Q: What does PBEsol give for a neutral Si-on-Co antisite defect in CoNiSi₄ [R3̄m] (24-atom simulation cell, with respect to the elemental phases)?
A: The defect formation enthalpy ΔHf is 3.72 eV.

Task: estimate the PET-OMAD-S (machine-learned potential) result for the (100) surface of Si3C2Ge [Imm2] (9.6 Å film).
Answer: γ_surf 1.57 J/m²

Q: What does PBE give for the (0 1 0) surface of InGa₂P₃ [Imm2] (t_film = 17.7 Å)?
A: The theoretical bandgap is 0.86 eV.

Task: estimate the PBEsol result for the neutral H interstitial in RhAl₃ [Pm3̄m] (32-atom cell, Al-rich growth conditions).
Answer: defect formation enthalpy ΔHf 0.97 eV